Computed values

| Crystal | Symmetry | Theory | E_f [eV/atom] |
|---|---|---|---|
| ZnXe7I8F56 | C2/m | r2SCAN+rVV10 | -1.48 |